Simulation summary

Q: What does HSE06 give for a (100)-oriented surface of YTe₂ in #129 (19.7 Å slab) (remark: doubtful: it includes the strain energy of another functional's geometry)?
A: The γ_surf is 0.39 J m⁻².

Task: estimate the PBEsol result for a (110)-oriented surface of Ni₃Cu in #123 (7.0 Å slab).
Answer: electron work function 4.97 eV

Task: estimate the PBEsol result for a (112̄0)-oriented surface of ZrTa₂SiC₄ in #156 (8.4 Å slab).
Answer: electron work function 3.67 eV

Task: estimate the r2SCAN result for Ga substituting for Sn (GaSn) in full-Heusler MnCo₂Sn (site fraction 1/8).
Answer: DOS within ~0.4 eV of E_F 0.606 states/eV per atom, near-E_F spin polarization -4.40 %, net spin magnetic moment per cell 41.17 Bohr magnetons and maximum atom-resolved spin moment 3.504 Bohr magnetons

Q: What does LDA give for TiMo3 in Immm (remark: doubtful: it includes the strain energy of another functional's geometry)?
A: The ΔH_f is -0.15 eV/atom.

Q: What does MACE-MPA-0+D3(BJ) (machine-learned potential) give for Y₄AlGa₃O₁₂ in #2?
A: The transverse acoustic velocity v_T in polycrystalline form is 3.958 km/s and the Θ_D (elastic) is 591.8 K.

Task: estimate the PBEsol result for a (010) thin film of HfCo₆Zn₅ (approx. thickness: 12 Å, orientation: {110} (parent cubic basis), substitution: In for outermost Zn) (remark: doubtful).
Answer: near-E_F spin polarization -13.83 % and maximum atom-resolved spin moment 0.095 Bohr magnetons

Task: estimate the HSE06 result for Sc₂Pt₄SiGe in #38.
Answer: ΔH_f -1.24 eV/atom

Task: estimate the WC result for Ta2W3Mo2 in C2/m.
Answer: DOS within ~0.4 eV of E_F 0.461 states/eV per atom

Q: What does PBEsol give for a (010)-oriented surface of MgVO₃ in #63 (5.1 Å slab)?
A: The magnetic moment is 0.20 μB per atom.

Q: What does r2SCAN give for Sc₁₀Ag₈SnSi in #139?
A: The ΔH_f is -0.34 eV/atom.

Q: What does HSE06 give for La₆NbO₁₂ in #148?
A: The theoretical bandgap is 0.00 eV.

Q: What does LDA give for Si substituting for Al (SiAl) in Ga₃AlPAs₃ in #25 (site fraction 1/4) (remark: doubtful: it includes the strain energy of another functional's geometry)?
A: The ΔE_sub is 1.86 eV.

Task: estimate the HISS result for Sc₄BiAsSe₂ in #10.
Answer: DOS within ~0.4 eV of E_F 0.337 states/eV per atom

Task: estimate the r2SCAN result for Cu₄GaTe₅ in #160.
Answer: lattice parameter a 4.184 Å, length of lattice vector c 51.22 Å, theoretical density 6.171 g/cm^3, mean nearest-neighbour (NN) spacing 2.544 Å and shortest interatomic distance 2.520 Å

Q: What does BLYP give for a (110)-oriented surface of FePd₂Au in #123 (5.9 Å slab)?
A: The magnetic moment is 0.95 μB per atom.

Task: estimate the PBEsol result for the (010) surface of Fe2P2O7 in C2/m (4.0 Å film).
Answer: conduction band minimum below the vacuum level 4.23 eV

Task: estimate the PBEsol result for the (100) surface of Cs2CaCl2I2 in I4/mmm (10.8 Å film).
Answer: theoretical minimum direct energy gap 3.952 eV

Task: estimate the PBEsol result for a neutral Hf self-interstitial (Hfᵢ) in Hf₅Ga₂Sb in #69 (32-atom supercell).
Answer: DOS within ~0.4 eV of E_F 0.819 states/eV per atom

Task: estimate the r2SCAN result for a neutral In self-interstitial (Inᵢ) in SrLa₅In₆ in #71 (24-atom supercell).
Answer: max. displacement of host atoms 1.202 Å

Q: What does v2-sregTM give for YTaGe in #139?
A: The DOS within ~0.4 eV of E_F is 0.861 states/eV per atom.

Q: What does TASK give for Ta₂MoS₅Se in #8?
A: The DOS within ~0.4 eV of E_F is 0.519 states/eV per atom.

Task: estimate the HSE06 result for a (100) thin film of HfZrTa₂Si₂ (~8 Å thick, outermost Ta replaced by Ti).
Answer: theoretical bandgap 0.00 eV

Q: What does LDA give for a (100)-oriented surface of Ni₃Sn in #139 (3.8 Å slab) (remark: doubtful: it includes the strain energy of another functional's geometry)?
A: The γ_surf is 1.92 J m⁻².